a shorted capacitor of polar (Pca21) Hf0.5Zr0.5O2 (001) between Mo(110) electrodes, 8 cation planes thick, ordered alloy, bcc Mo strained to fit the film, abrupt single-domain model, polarization counted from cubic fluorite, with Pt in place of the metal of the electrode's first plane at its top interface, polarized away from the top interface, at the interface that the polarization points away from; r2SCAN+rVV10 (remark: not checked against measurements; an electrode reconstructed); areal density of contacts from the film's Hf to the electrode's Pt: 8.8 per nm²; shortest length of contacts from the film's Hf to the electrode's Pt: 3.28 Å; mean length of contacts from the film's Hf to the electrode's Pt: 3.54 Å
polar orthorhombic Hf0.5Zr0.5O2(111) thin film (space group Pca2_1) with platinum (111) top and bottom electrodes shorted together, 6 cation planes thick, ordered alloy, fcc Pt strained to fit the film, abrupt single-domain model, polarization counted from cubic fluorite, with 1/2 O removed and 1/2 N added for each outermost cation at its top interface, polarized toward the top interface, at the interface that the polarization points toward; r2SCAN+rVV10 (remark: not checked against measurements; an electrode reconstructed); areal density of contacts from the film's Hf to the electrode's Pt: 15.5 per nm²; shortest length of contacts from the film's Hf to the electrode's Pt: 2.73 Å; mean length of contacts from the film's Hf to the electrode's Pt: 3.31 Å; areal density of contacts from the film's Zr to the electrode's Pt: 13.3 per nm²; shortest length of contacts from the film's Zr to the electrode's Pt: 2.91 Å; mean length of contacts from the film's Zr to the electrode's Pt: 3.16 Å